Calculated properties

When Na4Br3F in Pm-3m is calculated with SCAN+rVV10 (remark: doubtful: the cell and its end members may not have kept one structure), the formation energy referenced to the Fm-3m phases of NaF and NaBr is 148.6 meV per atom.